Computed values

With PET-OMat-S (machine-learned potential), we obtain for the (0001) surface of β-Si3N4 (P63/m) (4.4 Å film) a surface energy of 2.82 J/m². In the lab, Si3N4 (phase not stated) shows a mean surface energy of 1.8 J/m² (clean powder surface).

Calculations on a 2D sheet of ZnBi₂Se₄ (R3̄m, #166) (thickness 1 layer) with PBE+D3(BJ) yield an electron affinity of 4.70 eV.

With DFT-r2SCAN, we obtain for C (Fd-3m) a lattice constant a of 3.563 Å, a density of 3.527 g/cm³, a mean distance to the nearest neighbour of 1.543 Å and a shortest distance between two atoms other than H of 1.543 Å. As measured, C (Fd-3m) has a = 3.567 Å (diamond, natural diamond) and a density of 3.52 g/cm³ (diamond, natural).

Calculations on Zn substituting for Ag in rock-salt AgCl (Fm-3m) (1 in 16) with DFT-PBEsol yield a lattice constant a of 5.460 Å, a mean distance from the doped site to its 6 nearest neighbours of 2.491 Å and a change in volume per atom of 0.680 %.

With PBE+D3(BJ), we obtain for In₅P₂AsSb₂(010) surface (Cm, #8) (8.7 Å thick film) an ionization potential of 4.75 eV.

Calculations on Na₂TaNbO₆ (Fm3̄m, #225) with DFT-PBE yield a density of 5.488 g/cm³, a mean distance to the nearest neighbour of 2.152 Å, a lattice constant a of 7.954 Å and a mean distance from Na to its 12 nearest neighbours of 2.812 Å.

Calculations on a Mg-for-Al substitution (Mg_Al) (next to 4 As) in In₃Al₂As₄Sb (Cm, #8) (sublattice concentration 1/6) with DFT-PBE yield a calculated gap between filled and empty levels of 0.000 eV.

With DFT-PBE, we obtain for Se substituting for Cl (9-fold site) in BaSrF2Cl2 (Imma) (1 in 8) a net spin moment of the cell of 1 μB and a largest spin moment on one atom of 0.494 μB.

With RPBE, we obtain for TiNbGe₂(010) surface (Cmmm, #65) (4.7 Å thick film) a work function of 3.33 eV.

With PBE+D3, we obtain for a 2D sheet of bismuth tribromide (BiBr₃) (P3̄1m, #162) (thickness 1 layer) a calculated smallest direct gap of 3.214 eV.

With DFT-PBEsol, we obtain for ordered Cs₀.₂₅Rb₀.₇₅H (Pm3̄m, #221) a volume of 27.4 Å³ per atom.

With rSCAN, we obtain for a Hf-for-Y substitution (Hf_Y) (site 2 of 2) in Y₂TaNbO₈ (C2, #5) (sublattice concentration 1/4) a net spin moment of the cell of 1 μB and a largest spin moment on one atom of 0.727 μB.

Calculations on NbMoN₂ (P6̄m2, #187) with PET-OMat-S (machine-learned potential) yield a volume of 10.5 Å³ per atom.

With DFT-PBEsol, we obtain for FeCoP (P-62m) a largest spin moment on one atom of 1.796 μB.

With RPBE, we obtain for 1T-palladium ditelluride(101̄0) surface (10.6 Å thick film) a work function of 4.74 eV.

With DFT-PBE, we obtain for SnSiO4 (Fmmm) a mean electron mass of 0.52 electron masses.

With DFT-PBE, we obtain for LiAuSn(101̄0) surface (P6₃/mmc, #194) (8.2 Å thick film) a surface energy of 0.87 J/m².

Calculations on a Ga-for-Al substitution (Ga_Al) (4-fold site) in theta-aluminum oxide (sublattice concentration 1/16) with DFT-PBE yield a lattice constant a of 11.96 Å, a lattice constant b of 2.947 Å, a lattice constant c of 5.682 Å, a mean distance from the doped site to its 4 nearest neighbours of 1.854 Å and a change in volume per atom of 0.652 %.

Calculations on a 2D sheet of Bi₂Te₂S with DFT-HSE06 yield an electron affinity of 4.45 eV.

With PBEsol+D3(BJ), we obtain for In₃Ga₂AlN₆ (Cm, #8) a calculated widest gap near the Fermi level of 0.531 eV and a calculated gap between filled and empty levels of 0.531 eV.

With DFT-PBEsol, we obtain for a Pb-for-Ge substitution (Pb_Ge) in W₂MoGeSi₅ (P1, #1) (sublattice concentration 1/4) a substitution energy of 3.06 eV.

With DFT (LDA), we obtain for the (100) surface of Li3Mo2AlO6 (C2/m) (9.0 Å film) a work function of 4.36 eV.

With PW91, we obtain for ordered W₀.₅Mo₀.₅(010) surface (Cmmm, #65) (9.0 Å thick film) (remark: doubtful: it includes the strain energy of another functional's geometry) a surface energy of 2.95 J/m².

With DFT-PBE, we obtain for a 2D sheet of 2H-WSSe (thickness of 3 layers) (remark: doubtful: the gap is so narrow that the bands may be inverted) a mean electron mass of 0.32 electron masses.